{"compound": "clean, distorted cubic TaN(100) surface", "system": "surface Ta atom (bonded to 5 N, and to N of the adsorbate; 0.6 Å below the adsorbate-free surface's top heavy atom; one of 2 alike) beside intact adsorbed SiH2(NHtBu)2, coverage 0.65 per nm²", "method": "r2SCAN+rVV10", "remark": "the thin slab distorts; the surface is metastable, as it has a lower form", "min. Ta-N bond distance [angstrom]": 2.16, "distance from Ta to its farthest bonded N neighbor [angstrom]": 2.43, "distance from surface Ta to the bonded N atom of the adsorbate [angstrom]": 2.44}